DFT results

1. AgTlSiP<sub>2</sub> (C2/m, #12): r2SCAN meta-GGA volume 24.6 Å³/atom
2. C15 KBi<sub>2</sub>: r2SCAN meta-GGA volume 36.0 Å³/atom
3. Li2CuTaSe4 (P-42m): HSE06 hybrid DFT volume 28.3 Å³/atom
4. Sm<sub>8</sub>Si<sub>4</sub>O<sub>14</sub>Te<sub>5</sub>Se (I4<sub>1</sub>/amd, #141): r2SCANh volume 17.3 Å³/atom
5. AlSiAs (Pmn2<sub>1</sub>, #31): r2SCAN meta-GGA volume 22.0 Å³/atom
6. Hf<sub>2</sub>As<sub>3</sub>Se (P4mm, #99): r2SCAN+rVV10 volume 18.9 Å³/atom
7. MgPdO<sub>3</sub> (R-3, #148): r2SCAN+rVV10 volume 10.4 Å³/atom
8. TiV2O7 (Cmmm): r2SCAN+U volume 14.7 Å³/atom
9. LiHf<sub>2</sub>Ta<sub>3</sub>P<sub>6</sub> (P6<sub>3</sub>/mcm, #193): r2SCAN meta-GGA volume 16.6 Å³/atom
10. SrCaMg<sub>4</sub>BiSb<sub>3</sub> (P3m1, #156): r2SCAN meta-GGA volume 29.8 Å³/atom
11. AlMoF<sub>6</sub> (P2<sub>1</sub>/c, #14): r2SCAN+U+rVV10 volume 12.2 Å³/atom
12. LaPd2Cd3 (P6/mmm): r2SCAN meta-GGA volume 21.5 Å³/atom